crystal, space group, functional, remark, conduction-band effective mass [m0]
Cs6Te2SeS, "P3, #143", r2SCAN+SOC, doubtful, 0.61
ScAuO2, R-3m, DFT (LDA), -, 0.31
Cu2GaAlTe4, "I-4, #82", WC, doubtful, 0.21
BaSrSeTe, R3m, PBEsol+D3, -, 0.35
MgCdZn2Se4, "Pmm2, #25", TASK, -, 0.19
AlAsO4, "Cmmm, #65", mBJ, -, 0.38
SbSO3F, "P21/m, #11", DFT-HSE06, -, 1.16
Ba2SbAsO6, "Fm-3m, #225", DFT-r2SCAN, -, 0.26
LuScNb2O8, Cm, r2SCAN+D3(BJ)-ATM, -, 1.09
Ba2SrTiSn2O9, "P-3m1, #164", DFT-r2SCAN, -, 0.83
HgZn4Te5, I-4m2, TM, -, 0.08
SnSi9, "R3m, #160", HSEsol, doubtful: the gap is so narrow that the bands may be inverted, 0.27
KLu2TaO6, "C2/m, #12", DFT-HSE06, -, 1.32
MgHgC4N4S4, "I-4, #82", r2SCAN+SOC, -, 2.06
K2HSI, "P21/m, #11", DFT-r2SCAN, -, 0.37
CsScS2, R-3m, TASK, -, 0.70
GaAl4N5, I4/m, DFT-PBEsol, -, 0.44
BaGe2O5, "P-1, #2", r2SCAN+D3(BJ), -, 0.34
Cd2Zn3S4Se, "I-4m2, #119", DFT-HSE06, -, 0.17
ZrRhP, "F-43m, #216", DFT-r2SCAN, -, 0.47
Zn6ZrO8, "Fm-3m, #225", PBEsol+U+D3(BJ)-ATM, -, 0.22
Na2SnTeO6, "R-3, #148", DFT-r2SCAN, -, 0.47
BaLa2SnO6, "R3, #146", DFT-r2SCAN, -, 0.53
RbScGeBr6, P312, r2SCAN+D3(BJ), doubtful, 6.91
Li2BaAsP, I4mm, DFT-r2SCAN, -, 0.41
SiGe3N4, "Pm, #6", DFT (LDA), -, 0.45
Cs2LiInCl6, "P-3m1, #164", DFT-PBEsol, -, 0.67
AgScPbO4, "I-4, #82", MS1, -, 0.67
Cs2SrF4, "I4/mmm, #139", LDA (VWN), -, 0.46
RbZnInBr6, "P312, #149", DFT-HSE06, -, 0.52
HgPSeS2, C2/m, r2SCAN+D4, -, 0.23
Cd4HgSeTe4, "I-4, #82", TM, -, 0.05